Simulation summary

As measured, BaGeO3 (hexagonal) has a density of 4.73 g/cm³. PBE predicts that orthorhombic barium germanate has a ρ_calc of 4.85 g cm⁻³, an energy above the lowest-energy combination of other phases of -38 meV/atom and a cohesive energy (E_coh) of 5.27 eV atom⁻¹.